Simulation summary

- Ge1 Hg2 P4 Sn1 [I4̄]: SevenNet-0 (machine-learned potential) shear modulus (Hill average) 19.26 GPa, Young's modulus (Hill average) 52.33 GPa, elastic constant C11 84.74 GPa, elastic constant C12 50.30 GPa, elastic constant C13 51.19 GPa, elastic constant C33 79.56 GPa
- Cu1 O1 Sc3 [Pm3̄m]: SevenNet-l3i5 (machine-learned potential) shear modulus (Hill average) 42.04 GPa, Young's modulus (Hill average) 108.9 GPa, elastic constant C11 154.7 GPa, elastic constant C12 55.97 GPa, elastic constant C44 37.77 GPa, Poisson's ratio (Hill average) 0.296
- Cu5 W1 [C2/m]: EAM (force field) (remark: doubtful: the cell is unstable against strain in DFT) shear modulus (Hill average) 39.26 GPa, Young's modulus (Hill average) 105.9 GPa, Poisson's ratio (Hill average) 0.348, longitudinal speed of sound in a polycrystal 4.002 km/s, transverse speed of sound in a polycrystal 1.931 km/s, elastic Debye temperature 273.5 K
- Ga2 S5 [C2/m]: SevenNet-0+D3(BJ) (machine-learned potential) shear modulus (Hill average) 17.46 GPa, Young's modulus (Hill average) 44.17 GPa, highest zone-centre vibration of the computed cell 368.3 cm⁻¹, Poisson's ratio (Hill average) 0.265
- In4 P3 Sb1 [Cm]: PBEsol shear modulus (Hill average) 27.19 GPa, Young's modulus (Hill average) 70.51 GPa, highest zone-centre vibration of the computed cell 307.9 cm⁻¹, energy of mixing from InSb and InP in the P63mc structure 42.10 meV/atom, Poisson's ratio (Hill average) 0.297, Vickers hardness (empirical estimate) 4.105 GPa
- Cl2 K4 O1 [I4/mmm]: SevenNet-l3i5 (machine-learned potential) shear modulus (Hill average) 9.01 GPa, Young's modulus (Hill average) 22.93 GPa, elastic constant C11 32.75 GPa, elastic constant C12 6.35 GPa, elastic constant C13 9.30 GPa, elastic constant C33 36.27 GPa
- InGa3N3As [P3m1]: PET-OMat-S (machine-learned potential) shear modulus (Hill average) 52.57 GPa, Young's modulus (Hill average) 135.6 GPa, elastic constant C11 169.4 GPa, elastic constant C12 72.58 GPa, elastic constant C13 66.73 GPa, elastic constant C33 218.0 GPa
- Al1 Au1 Hf1 [F4̄3m]: PET-OMAD-S (machine-learned potential) shear modulus (Hill average) 63.92 GPa, Young's modulus (Hill average) 165.8 GPa, elastic constant C11 206.7 GPa, elastic constant C12 100.7 GPa, elastic constant C44 72.43 GPa, Poisson's ratio (Hill average) 0.297
- In1 Lu1 O7 Si2 [C2]: MACE-MPA-0 (machine-learned potential) shear modulus (Hill average) 65.25 GPa, Young's modulus (Hill average) 170.5 GPa, Poisson's ratio (Hill average) 0.306, longitudinal speed of sound in a polycrystal 6.523 km/s, transverse speed of sound in a polycrystal 3.446 km/s, elastic Debye temperature 493.1 K
- InAl3Sb3As [P3m1]: LDA shear modulus (Hill average) 28.32 GPa, Young's modulus (Hill average) 72.71 GPa, elastic constant C11 95.63 GPa, elastic constant C12 40.80 GPa, elastic constant C13 28.40 GPa, elastic constant C33 117.7 GPa
- O8 Si3 Sn1 [C2/m]: PBEsol shear modulus (Hill average) 163.6 GPa, Young's modulus (Hill average) 406.7 GPa, Poisson's ratio (Hill average) 0.243, longitudinal speed of sound in a polycrystal 9.650 km/s, transverse speed of sound in a polycrystal 5.621 km/s
- Mg1 Sc1 Y2 [P4mm]: PET-OMat-S (machine-learned potential) shear modulus (Hill average) 19.35 GPa, Young's modulus (Hill average) 49.86 GPa, elastic constant C11 60.23 GPa, elastic constant C12 24.38 GPa, elastic constant C13 34.98 GPa, elastic constant C33 44.34 GPa
- Au1 Fe4 Hf1 [F4̄3m]: MACE-MPA-0 (machine-learned potential) shear modulus (Hill average) 78.81 GPa, Young's modulus (Hill average) 205.6 GPa, elastic constant C11 271.2 GPa, elastic constant C12 127.6 GPa, elastic constant C44 83.85 GPa, Poisson's ratio (Hill average) 0.305
- Cd2SnPbSb4 [I-4]: MACE-MPA-0 (machine-learned potential) shear modulus (Hill average) 10.55 GPa, Young's modulus (Hill average) 29.00 GPa, highest zone-centre vibration of the computed cell 166.3 cm⁻¹, energy of mixing from CdSnSb2 and CdPbSb2 in the I-42d structure -4.554 meV/atom, Poisson's ratio (Hill average) 0.375, longitudinal speed of sound in a polycrystal 2.987 km/s
- Gd₂Si₂O₇ (gadolinium disilicate) [C2/m]: MACE-MPA-0 (machine-learned potential) shear modulus (Hill average) 54.26 GPa, Young's modulus (Hill average) 143.4 GPa, Poisson's ratio (Hill average) 0.321, longitudinal speed of sound in a polycrystal 6.246 km/s, transverse speed of sound in a polycrystal 3.206 km/s, elastic Debye temperature 445.7 K
- AuPd2Sn [I-4m2]: PET-OMat-S (machine-learned potential) shear modulus (Hill average) 19.40 GPa, Young's modulus (Hill average) 55.43 GPa, elastic constant C11 148.1 GPa, elastic constant C12 140.6 GPa, elastic constant C13 112.9 GPa, elastic constant C33 147.9 GPa
- Bi1 In2 Sb1 Se4 [P2/m]: LDA shear modulus (Hill average) 23.17 GPa, Young's modulus (Hill average) 60.05 GPa, Poisson's ratio (Hill average) 0.296, longitudinal speed of sound in a polycrystal 3.384 km/s, transverse speed of sound in a polycrystal 1.821 km/s, elastic Debye temperature 204.2 K
- Ba4Si3O10 [I4/mmm]: PBEsol shear modulus (Hill average) 70.63 GPa, Young's modulus (Hill average) 180.6 GPa, elastic constant C11 217.9 GPa, elastic constant C12 117.8 GPa, elastic constant C13 92.01 GPa
- Cd2 Hg1 Se4 Zn1 [Pmm2]: PBEsol shear modulus (Hill average) 17.47 GPa, Young's modulus (Hill average) 47.34 GPa, Poisson's ratio (Hill average) 0.355, longitudinal speed of sound in a polycrystal 3.521 km/s, transverse speed of sound in a polycrystal 1.669 km/s, elastic Debye temperature 187.1 K
- Al1 Sc2 Zn3 [Cm]: PET-OMAD-S (machine-learned potential) shear modulus (Hill average) 44.17 GPa, Young's modulus (Hill average) 111.8 GPa, Poisson's ratio (Hill average) 0.266, longitudinal speed of sound in a polycrystal 5.227 km/s, transverse speed of sound in a polycrystal 2.951 km/s, elastic Debye temperature 379.5 K
- Au4 Cu1 [I4/mmm]: EAM (force field) shear modulus (Hill average) 31.95 GPa, Young's modulus (Hill average) 89.67 GPa, Poisson's ratio (Hill average) 0.403, longitudinal speed of sound in a polycrystal 3.333 km/s, transverse speed of sound in a polycrystal 1.343 km/s, elastic Debye temperature 179.9 K
- Ir1 K1 Se2 [R3m]: PET-OMat-S (machine-learned potential) shear modulus (Hill average) 30.72 GPa, Young's modulus (Hill average) 77.58 GPa, elastic constant C11 125.0 GPa, elastic constant C12 39.36 GPa, elastic constant C13 28.08 GPa, elastic constant C33 71.12 GPa
- Ga1 Ge2 La1 Ti1 [I4̄m2]: PBEsol shear modulus (Hill average) 43.85 GPa, Young's modulus (Hill average) 113.3 GPa, elastic constant C11 148.0 GPa, elastic constant C12 73.30 GPa, elastic constant C13 60.15 GPa, elastic constant C33 135.8 GPa
- C2 Ta1 V2 [R3̄m]: MACE-MPA-0 (machine-learned potential) shear modulus (Hill average) 126.3 GPa, Young's modulus (Hill average) 325.1 GPa, elastic constant C11 451.5 GPa, elastic constant C12 127.3 GPa, elastic constant C13 166.3 GPa, elastic constant C33 470.9 GPa